DFT results

single Al adatom on bare CoSi2(111), ending in a Si-Co-Si trilayer by r²SCAN+rVV10 (remark: this method missed its lab check on barriers) => hopping diffusion barrier in the easiest direction 1.104 eV
Al2O3 on (0001) GaN, interstitial H (charge +1; 2.6 Å into the amorphous Al2O3 from the interface at the Ga face (0001) of GaN; nearest its centre are H at 0.0 Å, O at 1.0 Å and Al at 2.3 Å) in a stack by PBEsol on HSE06 geometries (remark: atoms' shifts narrowly missed their lab check; one small model of the interface; the glass has partly ordered) => initial-state Al 2p binding-energy shift caused by the defect (one atom 3.2 Å from the defect's centre, the higher in value of 2 sorts there) 0.50 eV, initial-state Al 2p binding-energy shift caused by the defect (one atom 3.3 Å from the defect's centre) 0.30 eV, initial-state O 1s binding-energy shift caused by the defect (one atom 3.3 Å from the defect's centre) 0.49 eV
(0001) face of 4H-SiC with one hydrogen atom bonded to every surface silicon atom, etch step (*C)3Si• + ClF3(g) → (*C)3SiF + ClF2(g) (the dangling bond taking F from ClF3), 0.98 nm² surface cell by r²SCAN+rVV10 (remark: this method missed its lab check on barriers; no saddle was found; on the hexagonally stacked one of this polytype's two terraces; semilocal DFT tends to lower or remove radicals' barriers) => activation barrier (from the start of the path) 0.00 eV
β-Si3N4(0001) with 6.0 NH2 and 6.0 NH per nm², band of the antisymmetric N-H stretch of hydrogen-bonded NH2 bonded to Hf and Si (one mode per cell) at the reacting site before the step N-HfCl3* + N2H4 → N-HfCl2(NHNH2)* + HCl (earlier: HfCl4 binds at N-H and loses Cl as HCl), 1.5 nm² cell by rev-vdW-DF2 (remark: such values missed their lab check in r2SCAN+rVV10) => harmonic wavenumber 3352 cm-1
amorphous multicomponent oxide with In, Ga and Zn cations in a mole ratio of 3:1:1, In atom (bonded to 6 O; to 5 O without the defect; 2.77 Å from the defect) at interstitial H (charge -1; as a hydroxyl; nearest metals Ga at 2.6 Å, Ga at 2.7 Å, In at 2.7 Å, In at 2.8 Å and In at 3.2 Å) by r²SCAN (remark: not checked against measurements; a learned potential made the glass; metals trap two of the electrons, and in HSE06 such forms are almost never as stable as charge +1; without the cell's charged background, about 0.2 eV higher per unit of positive charge; with the core hole its sign may differ) => initial-state In 1s binding-energy shift (relative to its element's mean in the defect-free film) -0.10 eV, initial-state In 1s binding-energy shift (relative to the same atom without the defect) -0.48 eV
amorphous multicomponent oxide with In, Ga and Zn cations in a mole ratio of 2:1:3, Zn atom (bonded to 4 O; 3.55 Å from the defect) at interstitial H (charge -1; as H on metal; nearest metals In at 1.9 Å, In at 2.0 Å, In at 3.0 Å, Zn at 3.5 Å and Zn at 3.6 Å) by HSE06 on r²SCAN geometries (remark: such values missed their lab check; a learned potential made the glass; usually not the lowest form at this charge; includes a lasting rearrangement of the glass) => quadrupole coupling C_Q of ⁶⁷Zn -19.8 MHz
amorphous Ga-Zn oxide (Ga:Zn = 2:1), O atom (bonded to 2 Ga and 1 Zn; 3.07 Å from the defect) at interstitial H (charge +1; as a hydroxyl; nearest metals Ga at 2.4 Å, Ga at 2.6 Å, Zn at 2.6 Å, Ga at 2.6 Å and Zn at 3.2 Å) by r²SCAN (remark: such values missed their lab check; a learned potential made the glass) => quadrupole coupling C_Q of ¹⁷O 5.55 MHz, field-gradient asymmetry η 0.87
α-cristobalite SiO2(101) surface with a single-silanol density of 4.9 nm⁻², reaction O-GaEt2* + OH → O-GaEt(OH)* + Et (ligand's substitution by a radical; following O-H* + GaEt3 → O-GaEt2* + C2H6; the grafted Ga is bonded to one O and one OH of the surface), 1.63 nm² surface cell by r²SCAN+rVV10 (remark: not checked against measurements; an electron probably moves on adsorption; the surface has already gained unpaired spins) => adsorption energy before reaction (negative if bound) -2.28 eV
H/Ge(111) at a coverage of one H on every top-layer Ge atom, etch step (*Ge)GeCl3 + HF(g) + H2O(g) → *GeH + GeCl3F(g) + H2O(g) (HF breaking the last Ge-Ge back bond, with H2O as the proton's relay), 1.25 nm² surface cell by r²SCAN+rVV10 => zero-point correction to the activation barrier (from the adsorbed state) -0.14 eV, zero-point correction to the transition-state energy (relative to the separated reactants) 0.01 eV, zero-point correction to the co-adsorption energy of both molecules before reaction 0.16 eV, zero-point correction to the reaction energy (from the separated reactants to the separated products) 0.00 eV
amorphous In-Ga-Zn oxide (In:Ga:Zn = 1:3:2), O atom (neighbours Zn at 1.93 Å (which has 4 O), Zn at 1.98 Å (4 O), Zn at 1.99 Å (4 O), Zn at 2.00 Å (4 O)), defect-free, quenched sample 7, 1 eV broadening, energy scale calibrated to ZnO's measured peak by LAK with a full core hole on r²SCAN geometries (remark: such values missed their lab check; a learned potential made the glass) => onset of the O K-edge absorption (where the cross-section reaches 0.25 Mb) 532.08 eV, centroid of the O K-edge absorption (over 528 to 548 eV) 538.55 eV, peak energy of the O K-edge absorption (1st of 3 peaks) 534.1 eV, peak energy of the O K-edge absorption (2nd of 3 peaks) 537.8 eV, peak energy of the O K-edge absorption (3rd of 3 peaks) 542.9 eV
solid In2(C8H5F3NO)2(OtBu)4 (C8H5F3NO has SMILES [O-]C(=Cc1ccccn1)C(F)(F)F), molecular crystal, P21/c symmetry, primitive-cell Z = 4, hypothetical structure with the Al analogue as template by r²SCAN+rVV10//rev-vdW-DF2 (remark: the same calculation in rev-vdW-DF2 missed its lab check on differences between like compounds) => static sublimation energy (no vibrations) 179.4 kJ/mol, sublimation enthalpy at 298 K (estimated as the static energy minus 2RT) 174.5 kJ/mol
bare Mo(110), band of the C-H stretch of CH3 bonded to C (the higher in wavenumber of 2 such; 2 modes per cell) at the reacting site after the step SiH3(NiPr2) → SiH3* + NiPr2*, 1.1 nm² cell by GGA-PBEsol (remark: such values missed their lab check in r2SCAN+rVV10; the product may have lower forms) => harmonic wavenumber (intensity-weighted mean) 2988 cm-1